DFT results

r²SCAN+rVV10 run on AlCrF₆ [P3̄1c], point defect v_{Cr} (q = 0), supercell of 48 atoms finished: total magnetic moment per cell = 12 Bohr magnetons, largest atomic spin magnetic moment = 2.366 Bohr magnetons
r2SCAN run on MgV2O6 [C2/m], Ti substituting for V, 1 in 12 finished: total magnetic moment per cell = 0.996 Bohr magnetons, largest atomic spin magnetic moment = 0.479 Bohr magnetons